First-principles data

HfSiO₄ in I4₁/amd, point defect Fe_Hf, net spin 7 μB at charge +1 and 6 μB at charge 0, in a metastable form at charge +1 by HISS (remark: the spin is unsure) -> ΔQ (+1/0) 3.22 amu^½ Å, largest shift in atomic position between the relaxed +1 and 0 charge states 0.21 Å